Calculated properties

Q: What does r2SCAN+rVV10 give for the reaction Cl* + H* → HCl(g) (recombinative desorption) at neighbouring atoms of two dimers in one row (Si-Cl and Ge-H) on otherwise H-terminated Si0.75Ge0.25(001)-(2×1), coherently strained to Si (−1.0% strain) (lateral cell area of 2.36 nm²) (remark: one random arrangement of the alloy; the saddle may be that of another motion)?
A: The Cl-H distance at the transition state (a bond that the reaction forms) is 1.29 Å, the Ge-H distance at the transition state (a bond that the reaction breaks) is 4.81 Å, the Si-Cl distance at the transition state (a bond that the reaction breaks) is 3.69 Å and the lower bound on the transition state's imaginary frequency is 126 cm-1.